Formula  Space group  Method  Remark  Result
GaTaSc  P4/nmm  HSE12s  doubtful  density of electronic states g(E) within roughly 0.2 eV on either side of the Fermi level 0.312 states/eV per atom
MnNb3  Cmmm  AM05  -  density of electronic states g(E) within roughly 0.2 eV on either side of the Fermi level 1.069 states/eV per atom; average Fermi velocity 3.792 10⁵ m/s
HfTl2Cl2Br4  C2/m  LDA  -  average volume per atom 27.4 Å^3/atom
Al5P3As2  I-4m2  PET-OMAD-S (machine-learned potential)  -  B0 77 GPa